Calculated properties

| crystal | symmetry | theory | σ_abs/V for a small spherical nanoparticle in water at λ = 400–700 nm [μm²/μm³] | σ_abs/V for a small spherical nanoparticle in water at λ = 700–1350 nm [μm²/μm³] |
|---|---|---|---|---|
| trigonal Zr₄In₂CN | P-3m1, No. 164 | r2SCAN | 16 | 4.7 |
| Zr2Ir4GaSi3 | P-4m2 | r2SCAN | 11 | 6.5 |
| orthorhombic Sr₂Au₃Ga₂ | Cmcm, No. 63 | r2SCAN | 22 | 6.6 |
| orthorhombic Y₂Ag₃Zn | Fmmm, No. 69 | r2SCAN | 35 | 3.9 |
| monoclinic La₄As₂PS | P2/m, No. 10 | r²SCAN+rVV10 | 9.9 | 8.1 |
| tetragonal UNi₂Si₂ | I4/mmm, No. 139 | r2SCAN | 19 | 5.1 |
| orthorhombic CaFeO₃ (calcium ferrate(IV)) | Imma, No. 74 | r²SCAN+U | 16 | 13 |
| tetragonal Hf₂Pd₉Bi | P4/mmm, No. 123 | r2SCAN | 9.2 | 3.1 |
| tetragonal Ca₂Ni₇AlP₃ | I-4m2, No. 119 | r2SCAN | 24 | 6.6 |
| tetragonal Zr₆IrPd | I4/mmm, No. 139 | r2SCAN | 16 | 3.8 |
| tetragonal ScPt₅B | P4/mmm, No. 123 | r2SCAN | 9.0 | 5.9 |
| monoclinic Au₅Si | Cm, No. 8 | r2SCAN | 19 | 3.5 |
| tetragonal BaRu₂B₂ | I4/mmm, No. 139 | r2SCAN | 14 | 6.3 |
| CuAu6In2 | P42/mnm | r2SCAN | 20 | 2.3 |
| tetragonal LaCu₂SiP | I4mm, No. 107 | r2SCAN | 12 | 5.3 |
| tetragonal Sr₂Cu₃SnGe₄ | P-4m2, No. 115 | r2SCAN | 14 | 6.3 |
| rhombohedral Mg₂Pt₃Ge₂ | R3m, No. 160 | r2SCAN | 20 | 4.7 |
| tetragonal Ga₁₄AlSn | P4/mmm, No. 123 | r2SCAN | 1.9 | 0.67 |
| tetragonal Ta₄Nb₄Pd | I4/mmm, No. 139 | r2SCAN | 13 | 3.4 |
| LaGaAl | Pnma | r2SCAN | 12 | 4.4 |
| orthorhombic TmAu | Cmcm, No. 63 | r2SCAN | 30 | 4.5 |
| MnCoNiSb | F-43m | r2SCAN | 12 | 7.0 |
| orthorhombic LaNb₂N₄ | Cmcm, No. 63 | r2SCAN | 9.6 | 5.6 |
| tetragonal TiFeRhPt | I-4m2, No. 119 | r2SCAN | 9.3 | 3.5 |
| monoclinic La₄AsPTe₂ | P2/m, No. 10 | r²SCAN+rVV10 | 7.6 | 17 |
| orthorhombic Ca₃Ni₃Cu | Cmcm, No. 63 | r2SCAN | 20 | 6.5 |
| HfRh4In3 | I4/mmm | r2SCAN | 13 | 5.3 |
| orthorhombic Zr₂Au₃Al | Fmmm, No. 69 | r2SCAN | 15 | 4.3 |
| tetragonal Li₄Hg₃Bi | I4/mmm, No. 139 | r2SCAN | 13 | 3.0 |
| tetragonal LaCuGa₃ | I-4m2, No. 119 | r2SCAN | 13 | 5.2 |
| Y2Pd3GaAl4 | P-4m2 | r2SCAN | 25 | 5.0 |
| V6CoAl | Pm-3 | r2SCAN | 11 | 2.6 |